Crystal  Symmetry  System  Method  Remark  Result
Cr1 Nb2  I4/mcm, tetragonal  -  HISS  -  lowest zone-center optical phonon frequency (negative if imaginary) -229.7 cm⁻¹
Cs2 P1 Sb1 Sn2  P3m1, trigonal  -  HSE06  -  lowest zone-center optical phonon frequency (negative if imaginary) 33.16 cm⁻¹
Bi1 Cl6 Mg1 Tl1  P312, trigonal  biaxial ε<sub>∥</sub> = -2.4%, (11-20) plane  PBEsol  -  lowest zone-center optical phonon frequency (negative if imaginary) 22.50 cm⁻¹; mean electronic dielectric constant ε<sub>∞</sub> 3.658; n<sub>∞</sub> (orientational average) 1.913
S3 Se3 Sn1 W2  Cm, monoclinic  biaxial ε<sub>∥</sub> = +1.6%, (001) plane  PET-OMat-S+D3(BJ) (machine-learned potential)  -  lowest zone-center optical phonon frequency (negative if imaginary) 55.32 cm⁻¹
Ge4 O9 Sn1  C2, monoclinic  -  MACE-MPA-0 (machine-learned potential)  -  lowest zone-center optical phonon frequency (negative if imaginary) 31.68 cm⁻¹
Ge1 Li2 Se4 Zn1  I-42m, tetragonal  -  PET-OMat-S (machine-learned potential)  -  lowest zone-center optical phonon frequency (negative if imaginary) 72.31 cm⁻¹
Ba5MgS6  C2/m  -  PBEsol  -  lowest zone-center optical phonon frequency (negative if imaginary) 17.29 cm⁻¹; mean electronic dielectric constant ε<sub>∞</sub> 5.238; n<sub>∞</sub> (orientational average) 2.289
Ag1 Ba2 Cu1 P2  P-6m2, hexagonal  -  PBEsol  -  lowest zone-center optical phonon frequency (negative if imaginary) 71.33 cm⁻¹
Ag1 In3 Ni2  Cmmm, orthorhombic  -  PBEsol  -  lowest zone-center optical phonon frequency (negative if imaginary) 64.31 cm⁻¹; dimensionless electron–phonon coupling λ<sub>el</sub>-ph 0.280; electron mean free path at 300 K 12.44 nm
AgZnInS3  Cm  on the lattice of AgCdInS3  r2SCAN  -  lowest zone-center optical phonon frequency (negative if imaginary) 45.04 cm⁻¹
CsCuC2  P4/mmm  -  PBEsol  -  lowest zone-center optical phonon frequency (negative if imaginary) 26.91 cm⁻¹; mean electronic dielectric constant ε<sub>∞</sub> 3.766; n<sub>∞</sub> (orientational average) 1.941
V3B4  Immm  +2% uniaxial strain along [100], other dimensions held  r2SCAN  -  lowest zone-center optical phonon frequency (negative if imaginary) 242.1 cm⁻¹
Ca1 Eu1 La2 Mg2  I4/mmm, tetragonal  -  MACE-MPA-0 (machine-learned potential)  -  lowest zone-center optical phonon frequency (negative if imaginary) 50.35 cm⁻¹
chalcopyrite CuInS2  I-42d  -  r2SCAN  -  lowest zone-center optical phonon frequency (negative if imaginary) 71.98 cm⁻¹
Ru3 Zr5  P4/mmm, tetragonal  -  HSE06  -  lowest zone-center optical phonon frequency (negative if imaginary) 65.60 cm⁻¹
Bi1 Ca2 Mg1 N1  P4/mmm, tetragonal  -  LDA  -  lowest zone-center optical phonon frequency (negative if imaginary) 89.91 cm⁻¹
Cr1 Hf2 Rh1  P4/mmm, tetragonal  -  PET-OMat-S (machine-learned potential)  -  lowest zone-center optical phonon frequency (negative if imaginary) 86.71 cm⁻¹
CsBaCO3F  P-6m2  -  r2SCAN  -  lowest zone-center optical phonon frequency (negative if imaginary) 69.36 cm⁻¹
S3 Se2 Te1 Zn6  R3m, rhombohedral  -  PBEsol  -  lowest zone-center optical phonon frequency (negative if imaginary) 30.60 cm⁻¹; mean κ<sub>lat</sub> (T = 300 K) 9.681 W/m-K; in-plane (⊥ c) lattice thermal conductivity at 300 K 11.14 W/m-K; lattice contribution to the c-axis thermal conductivity at 300 K 6.766 W/m-K; κ<sub>l</sub>,avg (300 K, no isotope scattering) 10.04 W/m-K
As2 Be1 Si1  Pna2<sub>1</sub>, orthorhombic  -  SevenNet-0 (machine-learned potential)  -  lowest zone-center optical phonon frequency (negative if imaginary) 73.63 cm⁻¹
C1 Si1  Imm2, orthorhombic  P = 16 GPa  GFN1-xTB (tight binding)  -  lowest zone-center optical phonon frequency (negative if imaginary) 284.8 cm⁻¹
C1 Ge1 Si3 Sn5  Cm, monoclinic  biaxial ε<sub>∥</sub> = -1.5%, (001) plane  PBEsol  -  lowest zone-center optical phonon frequency (negative if imaginary) 47.99 cm⁻¹
Ga2 Ge3 In1 La3 Y3  C2, monoclinic  biaxial ε<sub>∥</sub> = -1.5%, (001) plane  PET-OMat-S (machine-learned potential)  -  lowest zone-center optical phonon frequency (negative if imaginary) 66.18 cm⁻¹
Be1 Cd3 Mg2 Te6  P3m1, trigonal  -  r2SCAN  -  lowest zone-center optical phonon frequency (negative if imaginary) 20.47 cm⁻¹; in-plane (⊥ c) lattice thermal conductivity at 300 K 2.800 W/m-K
MgSnTe2  R-3m  at 2 GPa  PET-OMAD-S (machine-learned potential)  -  lowest zone-center optical phonon frequency (negative if imaginary) 52.34 cm⁻¹
Br5 Cs4 Tl1  I4, tetragonal  -  r2SCAN  -  lowest zone-center optical phonon frequency (negative if imaginary) 27.19 cm⁻¹; mean electronic dielectric constant ε<sub>∞</sub> 2.714; n<sub>∞</sub> (orientational average) 1.647; refractive index difference n<sub>e</sub> − n<sub>o</sub> -0.004
Cd1 S1 Te2 Zn2  I-4m2, tetragonal  uniaxial strain ε = -3% along [001]  vdW-DF-C09  -  lowest zone-center optical phonon frequency (negative if imaginary) 30.22 cm⁻¹
RbHgBiBr3Cl3  P1  -  r2SCAN  -  lowest zone-center optical phonon frequency (negative if imaginary) 21.07 cm⁻¹; mean electronic dielectric constant ε<sub>∞</sub> 3.232; n<sub>∞</sub> (orientational average) 1.798
Be1 Cu2 S4 Si1  I-42m, tetragonal  biaxial ε<sub>∥</sub> = +2%, (100) plane  PBEsol  -  lowest zone-center optical phonon frequency (negative if imaginary) 105.2 cm⁻¹; mean electronic dielectric constant ε<sub>∞</sub> 7.515; n<sub>∞</sub> (orientational average) 2.741
Cu1 Rh2 Zr1  Fm-3m, cubic  -  SevenNet-l3i5 (machine-learned potential)  -  lowest zone-center optical phonon frequency (negative if imaginary) 132.0 cm⁻¹
Ag1 Ga2 Li1 Se4  I-42m, tetragonal  -  BEEF-vdW  doubtful: the result may have an error that comes from the set-up or the analysis  lowest zone-center optical phonon frequency (negative if imaginary) -47.01 cm⁻¹
Pb2 Sn2 Te5 Zn1  P3m1, trigonal  -  SevenNet-l3i5 (machine-learned potential)  -  lowest zone-center optical phonon frequency (negative if imaginary) 21.26 cm⁻¹